collision-limit rate theory on PBE0-D3(BJ)//ωB97X-D3(BJ) gives the gas-phase protolysis Ti(NH2)3Cl + NH3 → Ti(NH2)4 + HCl (remark: the same calculation in ωB97M-V missed its lab check on rates; no saddle was found, and the real rate may be far lower) an upper bound on log10(k_∞/cm³ molecule⁻¹ s⁻¹) at 100 °C of -23.8, an upper bound on log10(k_∞/cm³ molecule⁻¹ s⁻¹) at 200 °C of -20.6, an upper bound on log10(k_∞/cm³ molecule⁻¹ s⁻¹) at 300 °C of -18.5 and an upper bound on log10(k_∞/cm³ molecule⁻¹ s⁻¹) at 400 °C of -17.0.